Calculated properties

1. monoclinic cesium potassium iron sulfide CsKFe2S4 [C2]: HSE06 calculated minimum direct band gap 2.67 eV
2. rhombohedral CaO12S3Ti [R3c]: r²SCAN electron eff. mass (ab plane) 8.1 mₑ, electron effective mass along c 6.8 mₑ
3. tetragonal Sc4IrPd3 intermetallic [P4/mmm]: r²SCAN position of the reflectivity dip 420 nm, reflectivity at the dip 24 %
4. monoclinic Zr2Ga2Al intermetallic [C2/m]: r²SCAN aluminum 3p occupation number per atom 2.1, E_F-referenced center of mass of the occupied Al 3p partial DOS -3.53 eV
5. monoclinic palladium titanium sulfide PdTi2S4 [C2/m]: r²SCAN single-crystal elastic constant C46 -21.7 GPa
6. FeCo2 [I4/mmm]: r²SCAN (remark: metallic, and in good metals electrons carry most of the heat) ratio of bulk to shear moduli (K/G) 1.67, longitudinal wave speed c_L 6.49 km/s, sound velocity v_T (shear mode) 3.75 km/s, mean acoustic wave velocity 4.16 km/s, θ_D 553 K, minimum phonon thermal conductivity 1.5 W/m-K
7. Y2NiRh4As3 [P-4m2]: r²SCAN mean Bader basin volume V_Bader of Y 15.1 Å^3, mean Bader basin volume V_Bader of Ni 12.9 Å^3, mean Bader basin volume V_Bader of Rh 18.6 Å^3, mean Bader basin volume V_Bader of As 17.6 Å^3
8. Cu2HgSiTeS3 [Cm]: r²SCAN + SOC valence-band spin splitting Δ_v 4 meV, conduction-band spin splitting 15 meV, CB spin-splitting coefficient α 0.69 eV Å